Simulation summary

According to r2SCAN with HSE06 band edges, a Si substitutional on N in orthorhombic tantalum(V) nitride (on the 8f site with 4 Ta neighbours at a mean 2.12 Å, with chemical potentials relative to the elements of -1.62 eV for Si and -1.02 eV for N) (remark: a lower state may be missing; an unsure finite-size correction; not checked against measurements) has a ΔE_f(q = +7) with the Fermi energy at the VBM of -7.75 eV and a formation energy for E_F in the middle of the band gap of 0.20 eV.